r²SCAN+rVV10 run on La+V co-substituted Hf0.5Zr0.5O2 with the tetragonal P42/nmc structure (cation-site fractions: 9.38% La, 9.38% V), 0 GPa, Hf13Zr13La3V3O64 quasirandom supercell, single configuration (remark: the tetragonal cell is distorted, and is tetragonal only on average) finished: effective coordination number (ECN) of V = 4.0, mean bond length around V = 1.751 angstrom, effective coordination number (ECN) of O = 2.8, mean bond length around O = 2.073 angstrom